First-principles data

We ran r2SCAN on VMnRuSi (space group F-43m) and found that its volume is 12.0 Å³/atom.

When Cs2S2O5 (space group P21/m) is calculated with r2SCAN+rVV10, the volume is 19.6 Å³/atom.